| Formula | Space group | System | Theory | Electron work function [eV] |
|---|---|---|---|---|
| rhombohedral BaSrRhGe | No. 160 | (11-20)-oriented surface, 8.6 Å slab | PBEsol | 2.80 |